First-principles data

Zr₃MgO (Cmcm, orthorhombic); DFT-r2SCAN; r2SCAN resistivity of a square wire of width 8 nm at 300 K, including any spin-orbit correction 37.6 μΩ cm; Drude relaxation time at 300 K (r2SCAN, with any spin-orbit correction) 10.9 fs; electrical resistivity due to phonon scattering at 77 K in the Ziman approximation, using r2SCAN with any correction for spin-orbit interaction 7.29 μΩ cm; Drude plasma frequency from r2SCAN, SOC-corrected where applicable 2.91 eV; phonon-limited temperature coefficient of resistivity α (300 K) 0.380 % per K; ρ_max/ρ_min over directions (r2SCAN, SOC-corrected where applicable) 4.80
Sc₂O (Fd3̄m, cubic), spin-orbit: if heavy; DFT-r2SCAN; r2SCAN resistivity of a square wire of width 8 nm at 300 K, including any spin-orbit correction 96.3 μΩ cm
MgSc2S3 (P-3m1); DFT-r2SCAN; r2SCAN resistivity of a square wire of width 8 nm at 300 K, including any spin-orbit correction 65.1 μΩ cm; Drude relaxation time at 300 K (r2SCAN, with any spin-orbit correction) 6.7 fs; electrical resistivity due to phonon scattering at 77 K in the Ziman approximation, using r2SCAN with any correction for spin-orbit interaction 10.19 μΩ cm; Drude plasma frequency from r2SCAN, SOC-corrected where applicable 3.22 eV; temperature coefficient of the phonon-limited resistivity at 300 K (r2SCAN, with any spin-orbit correction) 0.368 % per K; ρ_max/ρ_min over directions (r2SCAN, SOC-corrected where applicable) 11.95
Sc₂Y₂O (P4/mmm, tetragonal); DFT-r2SCAN; r2SCAN resistivity of a square wire of width 8 nm at 300 K, including any spin-orbit correction 56.8 μΩ cm; Drude relaxation time at 300 K (r2SCAN, with any spin-orbit correction) 7.3 fs; electrical resistivity due to phonon scattering at 77 K in the Ziman approximation, using r2SCAN with any correction for spin-orbit interaction 10.43 μΩ cm; Drude plasma frequency from r2SCAN, SOC-corrected where applicable 3.35 eV; phonon-limited temperature coefficient of resistivity α (300 K) 0.357 % per K; ρ_max/ρ_min over directions (r2SCAN, SOC-corrected where applicable) 1.41
Ru₇B₃ (P6₃mc, hexagonal); DFT-r2SCAN; r2SCAN resistivity of a square wire of width 8 nm at 300 K, including any spin-orbit correction 119.4 μΩ cm; Drude relaxation time at 300 K (r2SCAN, with any spin-orbit correction) 4.9 fs; electrical resistivity due to phonon scattering at 77 K in the Ziman approximation, using r2SCAN with any correction for spin-orbit interaction 19.06 μΩ cm; Drude plasma frequency from r2SCAN, SOC-corrected where applicable 2.72 eV; phonon-limited temperature coefficient of resistivity α (300 K) 0.376 % per K; ρ_max/ρ_min over directions (r2SCAN, SOC-corrected where applicable) 1.45
ScO (Pmmn, orthorhombic); DFT-r2SCAN; r2SCAN resistivity of a square wire of width 8 nm at 300 K, including any spin-orbit correction 48.7 μΩ cm; electron momentum relaxation time at 300 K (Drude model) 22.5 fs; electrical resistivity due to phonon scattering at 77 K in the Ziman approximation, using r2SCAN with any correction for spin-orbit interaction 2.90 μΩ cm; intraband plasma energy at the r2SCAN level 2.30 eV; temperature coefficient of the phonon-limited resistivity at 300 K (r2SCAN, with any spin-orbit correction) 0.442 % per K; ρ_max/ρ_min over directions (r2SCAN, SOC-corrected where applicable) 3.83
ZrSc₂N₃ (C2/m, monoclinic), spin-orbit: if heavy; DFT-r2SCAN; r2SCAN resistivity of a square wire of width 8 nm at 300 K, including any spin-orbit correction 28.3 μΩ cm
Sr2Ag3 (Cmcm); DFT-r2SCAN; r2SCAN resistivity of a square wire of width 8 nm at 300 K, including any spin-orbit correction 27.6 μΩ cm; Drude relaxation time at 300 K (r2SCAN, with any spin-orbit correction) 16.8 fs; electron-phonon resistivity at 77 K in the Ziman approximation 3.70 μΩ cm; Drude plasma frequency from r2SCAN, SOC-corrected where applicable 4.21 eV; temperature coefficient of the phonon-limited resistivity at 300 K (r2SCAN, with any spin-orbit correction) 0.340 % per K; ρ_max/ρ_min over directions (r2SCAN, SOC-corrected where applicable) 1.84
NbTi₂C₃ (Immm, orthorhombic), spin-orbit: if heavy; DFT-r2SCAN; r2SCAN resistivity of a square wire of width 8 nm at 300 K, including any spin-orbit correction 23.0 μΩ cm
Rh₆ScGe₄ (P6̄m2, hexagonal); DFT-r2SCAN; r2SCAN resistivity of a square wire of width 8 nm at 300 K, including any spin-orbit correction 48.5 μΩ cm; Drude relaxation time at 300 K (r2SCAN, with any spin-orbit correction) 13.8 fs; electrical resistivity due to phonon scattering at 77 K in the Ziman approximation, using r2SCAN with any correction for spin-orbit interaction 6.85 μΩ cm; Drude plasma frequency from r2SCAN, SOC-corrected where applicable 2.98 eV; temperature coefficient of the phonon-limited resistivity at 300 K (r2SCAN, with any spin-orbit correction) 0.357 % per K; resistivity anisotropy ρ_max/ρ_min 1.76
MoTi₂B₆ (P6/mmm, hexagonal), spin-orbit: if heavy; DFT-r2SCAN; r2SCAN resistivity of a square wire of width 8 nm at 300 K, including any spin-orbit correction 22.2 μΩ cm
Zn₂RuSc (I4/mmm, tetragonal); DFT-r2SCAN; r2SCAN resistivity of a square wire of width 8 nm at 300 K, including any spin-orbit correction 24.3 μΩ cm; Drude relaxation time at 300 K (r2SCAN, with any spin-orbit correction) 12.5 fs; electrical resistivity due to phonon scattering at 77 K in the Ziman approximation, using r2SCAN with any correction for spin-orbit interaction 2.58 μΩ cm; Drude plasma frequency from r2SCAN, SOC-corrected where applicable 5.08 eV; temperature coefficient of the phonon-limited resistivity at 300 K (r2SCAN, with any spin-orbit correction) 0.359 % per K; ρ_max/ρ_min over directions (r2SCAN, SOC-corrected where applicable) 1.42
Zr4BN (Imma); DFT-r2SCAN; r2SCAN resistivity of a square wire of width 8 nm at 300 K, including any spin-orbit correction 56.3 μΩ cm; Drude relaxation time at 300 K (r2SCAN, with any spin-orbit correction) 21.9 fs; electron-phonon resistivity at 77 K in the Ziman approximation 3.81 μΩ cm; Drude plasma frequency from r2SCAN, SOC-corrected where applicable 2.64 eV; temperature coefficient of the phonon-limited resistivity at 300 K (r2SCAN, with any spin-orbit correction) 0.404 % per K; ρ_max/ρ_min over directions (r2SCAN, SOC-corrected where applicable) 1.30
Sc2PS (R-3m); DFT-r2SCAN; r2SCAN resistivity of a square wire of width 8 nm at 300 K, including any spin-orbit correction 31.2 μΩ cm; Drude relaxation time at 300 K (r2SCAN, with any spin-orbit correction) 12.9 fs; electrical resistivity due to phonon scattering at 77 K in the Ziman approximation, using r2SCAN with any correction for spin-orbit interaction 1.33 μΩ cm; Drude plasma frequency from r2SCAN, SOC-corrected where applicable 5.06 eV; temperature coefficient of the phonon-limited resistivity at 300 K (r2SCAN, with any spin-orbit correction) 0.398 % per K; ρ_max/ρ_min over directions (r2SCAN, SOC-corrected where applicable) 1.19
YCa₂O₃ (Immm, orthorhombic); DFT-r2SCAN; r2SCAN resistivity of a square wire of width 8 nm at 300 K, including any spin-orbit correction 36.6 μΩ cm; Drude relaxation time at 300 K (r2SCAN, with any spin-orbit correction) 10.6 fs; electrical resistivity due to phonon scattering at 77 K in the Ziman approximation, using r2SCAN with any correction for spin-orbit interaction 1.26 μΩ cm; Drude plasma frequency from r2SCAN, SOC-corrected where applicable 4.71 eV; temperature coefficient of the phonon-limited resistivity at 300 K (r2SCAN, with any spin-orbit correction) 0.434 % per K; ρ_max/ρ_min over directions (r2SCAN, SOC-corrected where applicable) 1.14
Y₂AsBr₂ (P3̄m1, trigonal); DFT-r2SCAN; r2SCAN resistivity of a square wire of width 8 nm at 300 K, including any spin-orbit correction 39.4 μΩ cm; Drude relaxation time at 300 K (r2SCAN, with any spin-orbit correction) 13.3 fs; electrical resistivity due to phonon scattering at 77 K in the Ziman approximation, using r2SCAN with any correction for spin-orbit interaction 5.91 μΩ cm; Drude plasma frequency from r2SCAN, SOC-corrected where applicable 3.24 eV; temperature coefficient of the phonon-limited resistivity at 300 K (r2SCAN, with any spin-orbit correction) 0.357 % per K; ρ_max/ρ_min over directions (r2SCAN, SOC-corrected where applicable) 74.79
CoTbSi₂ (Cmcm, orthorhombic); DFT-r2SCAN; r2SCAN resistivity of a square wire of width 8 nm at 300 K, including any spin-orbit correction 23.4 μΩ cm; Drude relaxation time at 300 K (r2SCAN, with any spin-orbit correction) 9.0 fs; electrical resistivity due to phonon scattering at 77 K in the Ziman approximation, using r2SCAN with any correction for spin-orbit interaction 3.64 μΩ cm; Drude plasma frequency from r2SCAN, SOC-corrected where applicable 4.68 eV; temperature coefficient of the phonon-limited resistivity at 300 K (r2SCAN, with any spin-orbit correction) 0.375 % per K; ρ_max/ρ_min over directions (r2SCAN, SOC-corrected where applicable) 4.88
LiScSi2 (Pnma), spin-orbit: if heavy; DFT-r2SCAN; r2SCAN resistivity of a square wire of width 8 nm at 300 K, including any spin-orbit correction 43.7 μΩ cm
CaCuCd2 (Cmcm); DFT-r2SCAN; r2SCAN resistivity of a square wire of width 8 nm at 300 K, including any spin-orbit correction 25.2 μΩ cm; electron momentum relaxation time at 300 K (Drude model) 14.4 fs; electrical resistivity due to phonon scattering at 77 K in the Ziman approximation, using r2SCAN with any correction for spin-orbit interaction 2.77 μΩ cm; intraband plasma energy at the r2SCAN level 4.87 eV; temperature coefficient of the phonon-limited resistivity at 300 K (r2SCAN, with any spin-orbit correction) 0.349 % per K; ρ_max/ρ_min over directions (r2SCAN, SOC-corrected where applicable) 1.67
Mg₈Sc (Cmcm, orthorhombic), spin-orbit: if heavy; DFT-r2SCAN; r2SCAN resistivity of a square wire of width 8 nm at 300 K, including any spin-orbit correction 31.9 μΩ cm
Pd₃Mo (R3̄m, rhombohedral); DFT-r2SCAN; r2SCAN resistivity of a square wire of width 8 nm at 300 K, including any spin-orbit correction 17.9 μΩ cm; Drude relaxation time at 300 K (r2SCAN, with any spin-orbit correction) 6.8 fs; electrical resistivity due to phonon scattering at 77 K in the Ziman approximation, using r2SCAN with any correction for spin-orbit interaction 2.94 μΩ cm; Drude plasma frequency from r2SCAN, SOC-corrected where applicable 6.74 eV; temperature coefficient of the phonon-limited resistivity at 300 K (r2SCAN, with any spin-orbit correction) 0.352 % per K; ρ_max/ρ_min over directions (r2SCAN, SOC-corrected where applicable) 2.61
L10 ZnNi, spin-orbit: if heavy; DFT-r2SCAN; r2SCAN resistivity of a square wire of width 8 nm at 300 K, including any spin-orbit correction 10.6 μΩ cm
NiSc₂P (Amm2, orthorhombic); DFT-r2SCAN; r2SCAN resistivity of a square wire of width 8 nm at 300 K, including any spin-orbit correction 33.4 μΩ cm; Drude relaxation time at 300 K (r2SCAN, with any spin-orbit correction) 11.4 fs; electrical resistivity due to phonon scattering at 77 K in the Ziman approximation, using r2SCAN with any correction for spin-orbit interaction 6.60 μΩ cm; Drude plasma frequency from r2SCAN, SOC-corrected where applicable 3.00 eV; temperature coefficient of the phonon-limited resistivity at 300 K (r2SCAN, with any spin-orbit correction) 0.372 % per K; ρ_max/ρ_min over directions (r2SCAN, SOC-corrected where applicable) 3.47
RuV₂N (P6₃/mmc, hexagonal); DFT-r2SCAN; r2SCAN resistivity of a square wire of width 8 nm at 300 K, including any spin-orbit correction 36.2 μΩ cm; Drude relaxation time at 300 K (r2SCAN, with any spin-orbit correction) 8.5 fs; electrical resistivity due to phonon scattering at 77 K in the Ziman approximation, using r2SCAN with any correction for spin-orbit interaction 2.84 μΩ cm; Drude plasma frequency from r2SCAN, SOC-corrected where applicable 4.54 eV; temperature coefficient of the phonon-limited resistivity at 300 K (r2SCAN, with any spin-orbit correction) 0.399 % per K; ρ_max/ρ_min over directions (r2SCAN, SOC-corrected where applicable) 1.11
Ga₂Mo₂C (P6₃/mmc, hexagonal); DFT-r2SCAN; r2SCAN resistivity of a square wire of width 8 nm at 300 K, including any spin-orbit correction 29.2 μΩ cm; Drude relaxation time at 300 K (r2SCAN, with any spin-orbit correction) 14.0 fs; electrical resistivity due to phonon scattering at 77 K in the Ziman approximation, using r2SCAN with any correction for spin-orbit interaction 3.46 μΩ cm; Drude plasma frequency from r2SCAN, SOC-corrected where applicable 3.56 eV; temperature coefficient of the phonon-limited resistivity at 300 K (r2SCAN, with any spin-orbit correction) 0.407 % per K; resistivity anisotropy ρ_max/ρ_min 9.09
Zn₂Pd₂Ba (I4/mmm, tetragonal), spin-orbit: if heavy; DFT-r2SCAN; r2SCAN resistivity of a square wire of width 8 nm at 300 K, including any spin-orbit correction 22.0 μΩ cm
Cd₂Dy (P6/mmm, hexagonal); DFT-r2SCAN; r2SCAN resistivity of a square wire of width 8 nm at 300 K, including any spin-orbit correction 32.0 μΩ cm; Drude relaxation time at 300 K (r2SCAN, with any spin-orbit correction) 5.8 fs; electrical resistivity due to phonon scattering at 77 K in the Ziman approximation, using r2SCAN with any correction for spin-orbit interaction 6.66 μΩ cm; Drude plasma frequency from r2SCAN, SOC-corrected where applicable 5.41 eV; temperature coefficient of the phonon-limited resistivity at 300 K (r2SCAN, with any spin-orbit correction) 0.339 % per K; resistivity anisotropy ρ_max/ρ_min 1.20
YZrNi2P2 (P-3m1), spin-orbit: if heavy; DFT-r2SCAN; r2SCAN resistivity of a square wire of width 8 nm at 300 K, including any spin-orbit correction 35.6 μΩ cm
AlTi₃O (Cmcm, orthorhombic); DFT-r2SCAN; r2SCAN resistivity of a square wire of width 8 nm at 300 K, including any spin-orbit correction 33.5 μΩ cm; Drude relaxation time at 300 K (r2SCAN, with any spin-orbit correction) 10.9 fs; electrical resistivity due to phonon scattering at 77 K in the Ziman approximation, using r2SCAN with any correction for spin-orbit interaction 4.82 μΩ cm; intraband plasma energy at the r2SCAN level 3.02 eV; temperature coefficient of the phonon-limited resistivity at 300 K (r2SCAN, with any spin-orbit correction) 0.401 % per K; ρ_max/ρ_min over directions (r2SCAN, SOC-corrected where applicable) 3.87
Ga₇PdBa₂ (P4mm, tetragonal), spin-orbit: if heavy; DFT-r2SCAN; r2SCAN resistivity of a square wire of width 8 nm at 300 K, including any spin-orbit correction 39.7 μΩ cm
Ni₄DyP₂ (P4₂/mnm, tetragonal); DFT-r2SCAN; r2SCAN resistivity of a square wire of width 8 nm at 300 K, including any spin-orbit correction 49.5 μΩ cm; Drude relaxation time at 300 K (r2SCAN, with any spin-orbit correction) 14.2 fs; electrical resistivity due to phonon scattering at 77 K in the Ziman approximation, using r2SCAN with any correction for spin-orbit interaction 5.96 μΩ cm; Drude plasma frequency from r2SCAN, SOC-corrected where applicable 2.65 eV; temperature coefficient of the phonon-limited resistivity at 300 K (r2SCAN, with any spin-orbit correction) 0.383 % per K; ρ_max/ρ_min over directions (r2SCAN, SOC-corrected where applicable) 1.59
InZnSc (P6̄2m, hexagonal), spin-orbit: if heavy; DFT-r2SCAN; r2SCAN resistivity of a square wire of width 8 nm at 300 K, including any spin-orbit correction 55.7 μΩ cm